ordered Cd0.75Zn0.25O (P-43m, #215) / r²SCAN / energy above hull (E_hull): 85 meV per atom / crystal binding energy relative to isolated atoms: 3.27 eV atom⁻¹ / density: 6.45 g/cm3
Sr6Te3SeS2 (C2/m, #12), at 300 K / r²SCAN+rVV10 / phonon thermal conductivity: 4.4 W/(m K) / lattice contribution to thermal conductivity in the isotopically pure limit: 4.5 W/(m K) / κL at 100 nm grain size: 2.8 W/(m K) / lattice thermal diffusivity αL: 3.6 mm²/s / volumetric heat capacity at constant volume: 1.24 MJ/(m³ K) / heat-capacity-weighted anharmonic phonon linewidth as a percentage of frequency: 1.2